formula, space group, method, R(450 nm) [%], R(550 nm) [%], R(633 nm) [%], R(650 nm) [%]
Zr₂RuZn, P4/mmm, DFT-r2SCAN, 50, 56, 56, 57
AgZnSn, I4/mmm, DFT-r2SCAN, 77, 75, 77, 78